Computed values

orthorhombic dinickel germanide, (010) slab, 7.7 Å slab by r²SCAN => density of states within about 0.2 eV of the Fermi energy 0.631 states/eV per atom
TiTaRe₂ in #225 by LDA => density of states within about 0.2 eV of the Fermi energy 0.547 states/eV per atom, ⟨v_F⟩ 6.174 10⁵ m/s
titania in #180, (101̄1) slab, 3.9 Å slab by HSE => calculated E_g 4.3 eV [measured: bulk TiO2 (phase not stated): band gap = 3.0 eV (bulk)]
SnGeSi4 in Imm2, neutral Si vacancy (next to 2 Si and 2 Sn), 30-atom cell, from the pure elements by GGA-PBE => E_f 1.4 eV